{"compound": "ordered Cd₀.₈Hg₀.₂S₀.₂Se₀.₈", "space_group": "R3m", "method": "PET-OMat-S (machine-learned potential)", "modulus of rigidity (Hill average) [GPa]": 15.28, "polycrystalline Young's modulus (Hill) [GPa]": 41.20, "c11 [GPa]": 70.33, "c12 [GPa]": 34.65, "c13 [GPa]": 30.30, "c33 [GPa]": 75.14}
{"compound": "Li₂TlAsSe₄", "space_group": "I4̄2m", "method": "MACE-MPA-0 (machine-learned potential)", "modulus of rigidity (Hill average) [GPa]": 7.13, "polycrystalline Young's modulus (Hill) [GPa]": 18.53, "c11 [GPa]": 33.02, "c12 [GPa]": 16.48, "c13 [GPa]": 11.00, "c33 [GPa]": 13.88}
{"compound": "Na₂LiAu₃C₆", "space_group": "R32", "method": "DFT (PBEsol)", "modulus of rigidity (Hill average) [GPa]": 19.20, "polycrystalline Young's modulus (Hill) [GPa]": 49.50, "highest Γ-point phonon frequency of the simulation cell [cm⁻¹]": 1989, "ΔE_mix vs. P6̄m2 LiAuC₂ and P6̄m2 NaAuC₂ [meV/atom]": 3.179, "Poisson's ratio νH in the Hill approximation": 0.289}
{"compound": "MgGeTeO₆", "space_group": "P312", "method": "SevenNet-l3i5+D3(BJ) (machine-learned potential)", "modulus of rigidity (Hill average) [GPa]": 68.04, "polycrystalline Young's modulus (Hill) [GPa]": 172.1, "c11 [GPa]": 277.4, "c12 [GPa]": 116.0, "c13 [GPa]": 54.25, "c33 [GPa]": 159.1}